Simulation summary

Within DFT-PBE, Ta<sub>2</sub>MoRh (Fm-3m, No. 225) is found to have a magnetic moment of 0.00 μB per atom.
Within r2SCAN+rVV10, Cs2TaBr4F2 (C2/m) is found to have a computed least direct gap of 1.53 eV.